rhombohedral AlGa2InO6 (R3), R3 order with 46% unlike pairs by r2SCAN meta-GGA (remark: doubtful: it includes the strain energy of another functional's geometry) => energy relative to the R3 order with 54% unlike pairs 10.14 meV/atom